DFT results

Within vdW-DF2, CF$_{2}$ on clean Pd(111) (not dissociated, surface concentration 0.95E14 cm-2) is found to have a shortest bond from adsorbate C to surface Pd of 2.06 Å.